Q: What does r2SCAN+rVV10 give for AlO(NO3) [P21/m]?
A: The formation energy per atom is -1.47 eV per atom.

Q: What does DFT (r2SCAN) give for Cr2SeS2 [P-1]?
A: The electron effective mass for density of states calculations is 1.53 m0, the m*_e along the lightest axis is 0.69 m0, the heaviest principal electron mass is 3.54 m0, the energy separation to the next conduction band at the CBM is 0.09 eV, the DOS effective mass m_d* for holes is 0.79 m0 and the minimum eigenvalue of the hole effective-mass tensor is 0.19 m0.

Q: What does PBE0 give for sodium hexafluoroarsenate(V) [R-3]?
A: The calculated smallest valence-to-conduction band separation at the same k-point is 9.09 eV and the ρ_calc is 2.83 g/cm3.

Q: What does DFT (r2SCAN) give for Ca5Ti2Sb6 [Pbam]?
A: The ρ_calc is 4.33 g/cm3, the energy above the lowest-energy combination of other phases is 55 meV/atom and the cohesive energy of the solid is 3.63 eV per atom.

Q: What does r2SCAN+D4 give for NbO2I [Pnma]?
A: The lattice thermal conductivity along the most conductive direction at 300 K (dispersion-corrected r2SCAN) is 11.6 W/(m K) and the 4-phonon to total scattering rate ratio for heat-carrying modes (phonon BTE, r2SCAN, 300 K) is 7 %.

Task: estimate the hybrid DFT (HSE06) result for zinc palladium bromide (Zn2PdBr6) [C2].
Answer: calculated smallest valence-to-conduction band separation at the same k-point 2.61 eV

Task: estimate the hybrid DFT (HSE06) result for bismuth aluminum sulfide (BiAl2S4) [P4/nnc].
Answer: calculated E_gap 3.38 eV

Q: What does hybrid DFT (HSE06) give for silver scandium sulfide (AgScS2) [Fd-3m]?
A: The calculated E_gap is 2.36 eV.

Q: What does r2SCAN+rVV10 give for iodic anhydride [P21/c]?
A: The formation energy per atom is -0.29 eV per atom.
Experimentally, it has a formation enthalpy of -158.1 kJ/mol, or -0.2341 eV/atom (298 K).

Q: What does linear response in PBEsol give for La2Au [Cmc21]?
A: The electron-phonon interaction constant λ is 0.64.

Q: What does DFT (r2SCAN) give for LuSc2Ru [I-42m]?
A: The Fermi velocity v_F is 1.69 10⁵ m/s.

Task: estimate the anisotropic Eliashberg theory in r2SCAN result for rhenium technetium carbide (ReTc2C) [P-6m2].
Answer: T_c (anisotropic Eliashberg, r2SCAN) 1.0 K